cesium potassium molybdenum fluoride (Cs₂KMoF₆) (Fm-3m) was studied in r2SCAN+U, where its average frequency weighted by the Cs partial VDOS equals 56 cm^-1, its average frequency weighted by the K partial VDOS equals 166 cm^-1, its average frequency weighted by the Mo partial VDOS equals 231 cm^-1 and its average frequency weighted by the F partial VDOS equals 234 cm^-1.
Within r2SCAN+rVV10, CsSmS2 (R-3m) is found to have an average frequency weighted by the Cs partial VDOS of 64 cm^-1, an average frequency weighted by the Sm partial VDOS of 109 cm^-1 and an average frequency weighted by the S partial VDOS of 211 cm^-1.
Within r²SCAN, BaTi2O5 (Pnma) is found to have an average frequency weighted by the Ba partial VDOS of 100 cm^-1, an average frequency weighted by the Ti partial VDOS of 339 cm^-1 and an average frequency weighted by the O partial VDOS of 418 cm^-1.
H8 O8 Sn1 Sr2 (P2₁/c) was studied in r²SCAN, where its average frequency weighted by the Sr partial VDOS equals 130 cm^-1, its average frequency weighted by the Sn partial VDOS equals 199 cm^-1, its average frequency weighted by the O partial VDOS equals 384 cm^-1 and its average frequency weighted by the H partial VDOS equals 1651 cm^-1.
Gd2S3 (Pnma) was studied in r²SCAN, where its average frequency weighted by the Gd partial VDOS equals 106 cm^-1 and its average frequency weighted by the S partial VDOS equals 231 cm^-1.
Within r²SCAN, RbF·H₂O (Pnma) is found to have an average frequency weighted by the Rb partial VDOS of 77 cm^-1, an average frequency weighted by the O partial VDOS of 330 cm^-1, an average frequency weighted by the H partial VDOS of 1723 cm^-1 and an average frequency weighted by the F partial VDOS of 196 cm^-1.
hafnium niobium oxide (HfNbO₄) (I4₁md) was studied in r²SCAN, where its average frequency weighted by the Hf partial VDOS equals 146 cm^-1, its average frequency weighted by the Nb partial VDOS equals 208 cm^-1 and its average frequency weighted by the O partial VDOS equals 409 cm^-1.
Cl1 Nd3 O8 Si2 (Pnma) was studied in r²SCAN, where its average frequency weighted by the Nd partial VDOS equals 146 cm^-1, its average frequency weighted by the Si partial VDOS equals 588 cm^-1, its average frequency weighted by the O partial VDOS equals 468 cm^-1 and its average frequency weighted by the Cl partial VDOS equals 173 cm^-1.